HfWTc2 (211) (space group Fm-3m) by r2SCAN -> work function Φ 3.86 eV
Sc4NiIr3 (114) (space group I4/mmm) by r2SCAN -> work function Φ 4.02 eV